Computed values

PBEsol+U+V (each end's U and V by linear response) gives NaCuF3 (P-1) (element: Na) a mean voltage for removing all the Na, by PBEsol+U+V of 5.58 V.

PBEsol+U+V (each end's U and V by linear response) predicts that F4NaO3SV (P21/m) (element: Na) has a mean voltage for removing all the Na, by PBEsol+U+V of 4.15 V.

PBEsol+U+V (each end's U and V by linear response) gives FNaO4PV (Pna21) a mean voltage for removing all the Na, by PBEsol+U+V of 4.01 V.